First-principles data

Mg4IrPdGe2 (P-6m2), tin replacing germanium (Sn_Ge) (next to 3 Ir), x_Sn = 12.5% by HSE06 -> density of states within about 0.4 eV of the Fermi level 0.163 states/eV per atom
LaScB2O6 (R-3), Y substituting for La, 1 in 4 by r²SCAN+D3(BJ)-ATM -> substitution energy 0.00 eV
UCu2P2 (P-3m1), (11-20) surface, 5.8 Å film by r2SCAN (remark: doubtful: the cell isn't fully relaxed) -> computed band gap 0.00 eV
Sc5CSe4 (I4/m), neutral carbon self-interstitial (C_i), 30-atom supercell, referenced to the pure elements by PET-MAD-S 1.6 (machine-learned potential) -> defect formation energy -0.80 eV
TiCrN2 (P-3m1) by PBEsol+DMFT (remark: not the ground state) -> largest lasting moment of a d shell in the paramagnet 2.888 μB, largest instantaneous moment of a d shell 3.120 μB
In3Ga2P2Sb3 (C2), lead replacing indium (Pb_In) (site 1 of 2), 1 out of 9 by HSE06 -> computed widest gap near the Fermi level 0.391 eV, computed gap between filled and empty levels 0.000 eV
Zr5AlPb2(101) surface (I4/mcm), 7.4-Å-thick slab by HSEsol -> computed band gap 0.00 eV
Mg14YMn (P-6m2) by AM05 -> density of states within about 0.4 eV of the Fermi level 0.583 states/eV per atom, spin polarisation near the Fermi level -16.04 %, largest spin moment on one atom 3.795 μB
C2N2H5Cl (Cmc21), sheet, 2 layers by vdW-DF-cx (remark: doubtful) -> ionization energy 7.41 eV
Rh4Ni3Ge (I4/mmm) by vdW-DF-C09 -> net moment 0.13 μB/atom
In2AlAsSb2 (Pm) by PBE0-1/3 -> computed widest gap near the Fermi level 1.649 eV, computed gap between filled and empty levels 1.649 eV
VW8(100) surface (I4/mmm), 14.1-Å-thick slab by HSE06 -> computed band gap 0.00 eV